DFT results

We ran PBEsol on a neutral Al vacancy (next to 2 Ag and 4 Al) in Hf4AuAgAl6 [C2/m] (36-atom cell) and found that its density of states within about 0.4 eV of the Fermi energy is 0.745 states/eV per atom.